Calculated properties

| Crystal | Space group | Method | Second-order elastic constant C44 [GPa] | Second-order elastic constant C55 [GPa] | Second-order elastic constant C66 [GPa] | Second-order elastic constant C14 [GPa] | Second-order elastic constant C15 [GPa] | Second-order elastic constant C16 [GPa] |
|---|---|---|---|---|---|---|---|---|
| ZnCo(HPO3)2·5H2O | P-1, No. 2 | r2SCAN+U | 13.6 | 12.8 | 5.0 | 1.5 | -1.9 | 2.5 |